First-principles data

crystal, space group, case, theory, remark, result
gas-phase ion-pair formation e⁻ + BCl(OiPr) → BCl⁻ + OiPr⁺ (rearranged) + e⁻, -, -, PBE0-D3(BJ)//ωB97X-D3(BJ), not checked against measurements, thermochemical threshold energy at 0 K 9.91 eV
the B20 CoSi(001) / 7.8 O atoms per nm² / B20 CoSi(001) junction, -, "listed from the bottom up, close-packed rows parallel", LDA + Landauer transport, "the same calculation in r2SCAN missed its lab check on sharp joins of pure metals; an idealized interface; sensitive to the cell, as the crystal has few channels; its magnetic state is unsure; a lower structure may exist", specific resistance 29.9 fΩ m²; mean electron reflection probability 70.0 %; Landauer conductance per area 0.02341 ×10¹⁵ S/m²
am-InGaZnO4 with a surface OH concentration of 6.9 per nm², -, "C atom (in C2H6Si; bonded to 3 H and Si; C-Si 1.86 Å) of the adsorbed product of the step O-H* + O-SiMe2(NMe2)* → (O)2SiMe2* + HNMe2 (earlier: SiMe2(NMe2)2 binds at O-H and loses NMe2 as HNMe2), θ = 0.86 nm⁻²", HSE06 ΔSCF on r²SCAN+rVV10 geometries, "its lab check passed, but had no case like this; one small patch, and a learned potential made the glass; the surface is metastable, as it has a lower form; the product may have lower forms", "core-level C 1s binding energy (from the vacuum level of the adsorbate-free surface, calibrated to one measured line) 288.84 eV"
bare Ru(0001), -, "reaction [C4H9S]* + Hf(NEtMe)4 → NEtMe* + [C4H9S]Hf(NEtMe)3 (Hf(NEtMe)4 = tetrakis(ethylmethylamido)hafnium) at a full inhibitor layer of butanethiol (bound by BuSH → C4H9S* + ½ H2; 5.7 per nm²), less one molecule per cell,, 1.57 nm² cell, gas at 10 Pa", transition-state theory on optB88-vdW//r²SCAN+rVV10, "not checked against measurements; from a constrained structure, not a true saddle; with estimated vibrations", log10 of the rate constant of the reaction from the adsorbed state in s⁻¹ (250 °C) -43.7
decomposition of chemisorbed or physisorbed CO2 to surface-bound CO and O on Co/Si-terminated CoSi2(110), -, -, RPBE//rev-vdW-DF2, "the reactant is unbound in this method, so this means little", activation barrier from the adsorbed reactant 0.19 eV
the aqueous cleavage of the Y-O bond of Y(OH)2(H2O)-OY(OH)2(H2O) (a cluster model of Y2O3) by F⁻, -, "3 further explicit waters, etchant at 1 mol/L, a path on which the metal first binds the new group", r²SCAN-D4/SMD//B3LYP-D4, "this method missed its lab check; the metal has fewer neighbors than in many solids, so may react far more easily than its film; the metal may hold too few waters; ωB97M-V's barriers on metals are below measured ones; forms with a further bridge, which can be much lower, were left out", "Gibbs energy barrier at 25 °C (largest rise from the reactants or any minimum reached first) 60.2 kJ/mol; log10 of the Eyring rate per bond in s⁻¹ (25 °C, 1 mol/L of etchant) 2.2"
the aqueous cleavage of the Si-O bond of Si(OH)3-OH by water, -, "3 further explicit waters, in pure water, associative path", ωB97M-V/C-PCM//B3LYP-D4, "this method missed its lab check; in ωB97M-V/SMD it lies below a neighboring minimum, so is no barrier from that side", "Gibbs energy of the first transition state relative to the separated reactants (Si-O forms, 25 °C) 55.2 kJ/mol; Gibbs energy of the second transition state relative to the separated reactants (2 H transfers, 25 °C) 97.8 kJ/mol; Gibbs energy of the third transition state relative to the separated reactants (2 H transfers, 25 °C) 97.9 kJ/mol"
Ta(NH2)Br5 adsorbed on N-terminated ε-TaN(10-11), -, -, rev-vdW-DF2, "this method missed its lab check; some starts fell apart, so it may be short-lived", "formation energy (against Ta(s), HBr(g), NH3(g) and H2(g)) -7.89 eV"
bare TiN(100) slab, -, "reaction MoCl5 → MoCl4* + Cl* at a full inhibitor layer of butylphosphonic acid (bound by BuPO3H2 → PC4H10O3* + ½ H2; 5.6 per nm²), less one molecule per cell,, surface cell area 1.78 nm², p = 10 Pa", transition-state theory on optB88-vdW//r²SCAN+rVV10, "not checked against measurements; a product has no bond to the surface, and might desorb; an unconfirmed saddle; each molecule is taken to wait as the bound ion; with estimated vibrations", log10 of the reverse rate constant in s⁻¹ (400 °C) 5.3
cubic diamond (C), -, "boron on a lattice site next to an interstitial hydrogen atom (B(C)–H(i)), charge 0, C1 but nearly Cs symmetry, local vibrational mode: the highest of 3, an asymmetric C-H-B stretch", DFT (r2SCAN), -, isotope shift of the harmonic wavenumber (D in place of the defect's H) -754.9 cm-1; harmonic H/D wavenumber ratio (D in place of the defect's H) 1.369; isotope shift of the harmonic wavenumber (¹⁰B in place of ¹¹B at the defect's B) 4.8 cm-1
GaP, F-43m, "coherent twin boundary on (111), a rotation twin, under 2% compressive biaxial strain in the plane, repeated every 35 Å", DFT (r2SCAN), not checked against measurements; a shift away from the gap comes only from the repetition, theoretical band gap narrowing -0.019 eV; valence band edge relative to the perfect crystal's 0.012 eV; conduction band edge relative to the perfect crystal's 0.030 eV
vapor-phase elimination of atomic O from SiO2 to give SiO, -, -, PBE0-D3(BJ)//ωB97X-D3(BJ), not checked against measurements, bond dissociation energy at 0 K 4.29 eV
amorphous In-Ga-Zn oxide (In:Ga:Zn = 3:1:2), -, "H atom (of a hydroxyl; nearest O at 0.992 and 1.72 Å; its O has Ga at 1.92 Å (which has 5 O), Zn at 2.07 Å (4 O), In at 2.52 Å (5 O)) at interstitial H (charge +1; as a hydroxyl; nearest metals Zn at 2.3 Å, Ga at 2.4 Å, Zn at 2.7 Å, In at 2.8 Å and Ga at 2.9 Å)", LAK on r²SCAN geometries, "such values missed their lab check, which had only other elements; a learned potential made the glass", quadrupole coupling C_Q of ²H 0.215 MHz; field-gradient asymmetry η 0.05
silicon vacancy defect on the (100)-oriented surface of MnP-type PdSi terminated by Si atoms, -, unreconstructed, DFT (r2SCAN), "not checked against measurements; another, rearranged cut of this plane is lower; this ideal face wouldn't be stable in equilibrium", "effective formation energy (against the bulk, stoichiometric crystal at 300 °C) 0.07 eV"
the gas-phase ion-pair formation e⁻ + HNsBu2 → CH3CHNHCH(CH3)CH2CH3⁺ + C2H5⁻ + e⁻, -, parent molecule: di-sec-butylamine, B2GP-PLYP-D3(BJ)//ωB97X-D3(BJ), not checked against measurements, thermochemical threshold energy at 0 K 8.59 eV
Ta substituting for one Ir atom in the outermost plane of stepped Ir(211), -, -, r²SCAN+rVV10 on rescaled rev-vdW-DF2 geometries, the same calculation in rev-vdW-DF2 missed its lab check on pure metals, "substitution energy (Ta taken from solid Ta, Ir returned to solid Ir) -1.85 eV; segregation energy (from the like site 4.6 Å deep, negative if this site is favored) 0.28 eV"
clean 2×1-reconstructed Si(001) surface, -, "band of the bend of GeH bonded to three Si (2 modes per cell) at the reacting site after the step AsH3(g) → AsH2* + H* (at the two atoms of one dimer (bare Si and bare Ge)), supercell cross-section 2.4 nm²", DFT (PBEsol), the product may have lower forms, harmonic wavenumber (intensity-weighted mean) 543 cm-1
interstitial Al in amorphous HfSiO4, -, "charge: +1, configurational average over supercells", DFT (r2SCAN), a learned potential made the glass, Bader charge of Al (at the transition state of migration) 1.68 e; net spin moment (at the transition state of migration) 0 μB; distance from Al to its nearest atom (at the transition state of migration) 1.82 Å; strain energy of the glass (at the transition state of migration) 4.86 eV
m-HfO2, -, "copper at the hafnium position (CuHf), charge -2, spin 1/2, about C1 symmetry, nucleus: O with 4 Hf at 2.12 to 2.25 Å, 4.4 Å from the atom with the most spin", hybrid DFT (HSE06), -, isotropic ¹⁷O hyperfine coupling a -2.33 MHz; axial ¹⁷O hyperfine coupling b (A∥ = a + 2b) -0.87 MHz; quadrupole coupling eQVzz/h of ¹⁷O -0.75 MHz; field-gradient asymmetry η 0.80; net spin on the atom (in its Voronoi cell) 0.005 electrons; net p spin on the atom (in its PAW sphere) 0.004 electrons
electron-induced dipolar dissociation of gaseous InFCl2 into F⁻ and InCl2⁺, -, -, CCSD(T)//ωB97X-D3(BJ), not checked against measurements, thermochemical threshold energy at 0 K 9.32 eV
one Hf atom on free-standing monolayer h-BN with a four-atom hole (one N and its three neighbours) whose 6 rim atoms each carry one H, -, at the transition state for passing through, r²SCAN+rVV10, -, distance from the sheet's mid-plane 0.22 Å; Bader charge of Hf 0.75 e; Hirshfeld moment of Hf 1.31 μB; net spin moment 2 μB; shortest Hf-H distance 1.99 Å; shortest Hf-N distance 2.26 Å
gas-phase reaction GaH2(OtBu) → GaH2(OH) + Me2C=CH2, -, -, transition-state theory on ωB97M(2)//PBE0-D3(BJ), not checked against measurements, log10 of the high-pressure rate constant in s⁻¹ (200 °C) -13.7; log10 of the high-pressure rate constant in s⁻¹ (300 °C) -8.8; log10 of the high-pressure rate constant in s⁻¹ (400 °C) -5.4
alpha-Al2O3, "R-3c, no. 167", "arsenic at the oxygen position (AsO), charge -1, atom: As with 4 Al at 2.13 to 2.21 Å, part of the defect", r²SCAN ΔSCF, such values missed their lab check, core-level As 3d binding-energy shift (relative to As on Al's site at charge +2) -9.04 eV; initial-state part of the As 3d shift (relative to As on Al's site at charge +2) -9.44 eV; final-state (screening) part of the As 3d shift (relative to As on Al's site at charge +2) 0.40 eV
one Au atom on free-standing monolayer h-BN with a four-atom hole (one N and its three neighbours) whose 6 rim atoms are replaced by O, -, -, RPBE on r²SCAN+rVV10 geometries, the same calculation in r2SCAN+rVV10 missed its lab check, energy relative to the free atom (at the transition state for passing through) 1.84 eV; energy relative to an adatom on the pristine sheet (at the transition state for passing through) 1.65 eV